{"formula": "Hf2Zr2C3N", "sg": "R-3m", "xc": "SCAN+rVV10", "density of states within about 0.2 eV of the Fermi level [states/eV per atom]": 0.137}